Calculated properties

r2SCAN+rVV10 gives the reaction O-H* + AlHMe2 → O-AlMe2* + H2 (AlHMe2 = hydridodimethylaluminium) at a full inhibitor layer of (dimethylamino)trimethylsilane (bound by SiMe3(NMe2) + H* → SiC3H9* + C2H7N; 0.7 per nm²) on methylated amorphous SiO2 (a model of SiOCH), with 2.8 Si-CH3 and 1.4 OH per nm² (1.45 nm² cell) (remark: one patch of a glass that a learned potential made; the slab may have a lower form) a transition-state H–H distance between the reacting atoms of 1.13 Å, a reacting Al-O distance at the transition state of 1.95 Å, a reacting O-H distance at the transition state of 1.18 Å and a reacting Al-H distance at the transition state of 1.72 Å.

transition-state theory on rev-vdW-DF2//r2SCAN+rVV10 gives the reaction Hf(MeCp)2Me(OMe) → Hf(MeCp)2(OMe)* + Me* (Hf(MeCp)2Me(OMe) = methoxo(methyl)bis(methylcyclopentadienyl)hafnium) at a full inhibitor layer of aniline (bound by aniline → C6H6N* + ½ H2; 2.7 per nm²) on bare W(110) slab (surface cell area 1.48 nm², p = 10 Pa) (remark: not checked against measurements; from a constrained structure, not a true saddle; its electronic state is in doubt; with estimated vibrations) a log10 of the rate constant from the adsorbed state in s⁻¹ at 250 °C of -19.3.

transition-state theory on rev-vdW-DF2//r2SCAN+rVV10 gives bis(ethylbenzene)molybdenum adsorbed on Si3N4 (amorphous, 4.3 F and 4.3 NH per nm² of surface) (cell footprint 1.16 nm²) (remark: not checked against measurements; a structure isn't fully relaxed; crowded by its periodic images; one patch of a glass that a learned potential made; the slab has a lower form) a k_B T² d ln k_des/dT for molecular desorption at 250 °C of 0.71 eV, a log10 of the molecular desorption rate constant in s⁻¹ at 150 °C of 9.4, a log10 of the molecular desorption rate constant in s⁻¹ at 250 °C of 11.0, a log10 of the molecular desorption rate constant in s⁻¹ at 350 °C of 12.1 and a log10 of the molecular desorption rate constant in s⁻¹ at 450 °C of 12.9.

transition-state theory on rev-vdW-DF2//r2SCAN+rVV10 predicts that the reaction HfCp(NMe2)3 → Hf(C5H5)(NMe2)2* + NMe2* (HfCp(NMe2)3 = (cyclopentadienyl)tris(dimethylamido)hafnium) at a full inhibitor layer of butyl(dimethylamino)dimethylsilane (bound by SiMe2(nBu)(NMe2) → SiC8H20N* + ½ H2; 1.9 per nm²) on bare Ru(0001) (1.57 nm² cell, gas at 10 Pa) (remark: not checked against measurements; a product has no bond to the surface, and might desorb; other bonds change too; the inhibitors move aside, over an unknown barrier; the product can fall back, so it assumes a further step that takes 1 s; with estimated vibrations) has a log10 of the site-normalized net reaction rate in s⁻¹ at 150 °C, with competing channels neglected of -31.3, a log10 of the site-normalized net reaction rate in s⁻¹ at 250 °C, with competing channels neglected of -26.9 and a log10 of the site-normalized net reaction rate in s⁻¹ at 350 °C, with competing channels neglected of -25.4.

optB88-vdW//r2SCAN+rVV10 predicts that Mo(CO)6 adsorbed on a full inhibitor layer of 1,3-dimethylimidazol-2-ylidene (bound by IMe → C5H7N2* + ½ H2; 3.4 per nm²), less one molecule per cell, on clean TiN(100) (cell footprint 1.78 nm²) (remark: not checked against measurements) has a molecular ΔE_ads (negative for binding) of -1.09 eV.

transition-state theory on r2SCAN+rVV10 gives MoO2Cl2 adsorbed on a full inhibitor layer of butanethiol (bound by BuSH → C4H9S* + ½ H2; 5.6 per nm²) on bare Cu(110) slab (surface cell area 1.08 nm², p = 10 Pa) (remark: not checked against measurements; with estimated vibrations) a log10 θ_mol,eq (fractional, non-reactive) at 400 °C of -10.0.

r2SCAN+rVV10 gives MoCl5 adsorbed on a full inhibitor layer of (dimethylamino)trimethylsilane (bound by SiMe3(NMe2) + H* → SiC3H9* + C2H7N; 2.8 per nm²), less one molecule per cell, on hydroxylated (0001) surface of wurtzite ZnO with 5.6 bridging OH groups per nm² (cell footprint 1.44 nm²) (remark: the polar slab has an unscreened field) a minimum Cl(molecule)–Zn(surface) distance of 2.49 Å, a minimum Mo(molecule)–O(surface) distance of 1.73 Å and a net Bader charge of the adsorbed molecule of -0.66 e.

ωB97M-V//r2SCAN+rVV10 predicts that a full inhibitor layer of FC6H4NH2 (bound by FC6H4NH2 + OH* → C6H5NF* + H2O) on amorphous HfO2 with 6.7×10¹⁴ OH/cm² (1.19 nm² supercell, coverage of 3.3 molecules/nm²) (remark: r2SCAN+rVV10 missed its lab check on layers' densities and losses; one patch of a glass that a learned potential made) has a mean per-molecule reaction energy (ΔE) of 0.07 eV.